crystal; symmetry; functional; mean atomic volume [Å3/atom]
Cl1 H2 K3; P-3m1; PBEsol+D3(BJ)-ATM; 23.6